Calculated properties

r2SCAN run on monoclinic ZrO2 (#14), As_O defect, O site (3 × Zr, 2.05–2.16 Å), q = -1 finished: O Bader charge averaged over 3 atoms located 2.9 Å from the center of the defect = -1.36 e, QTAIM charge of a single O atom 3.0 Å away from the defect centre = -1.31 e, QTAIM charge of a single Zr atom 3.1 Å away from the defect centre = 2.63 e, QTAIM charge of a single O atom 3.1 Å away from the defect centre = -1.35 e, O Bader charge averaged over 2 atoms located 3.2 Å from the center of the defect = -1.31 e, QTAIM charge of a single O atom 4.8 Å away from the defect centre = -1.30 e
r²SCAN+rVV10 run on a-SiO2 (4.1 OH/nm²), AsH3 adsorbed, 1.45 nm² periodic slab model (remark: one patch of a glass that a learned potential made; the slab has a lower form) finished: closest As···H contact, As of the molecule to H of the surface = 2.42 Å, net Bader charge of the adsorbed molecule = 0.06 e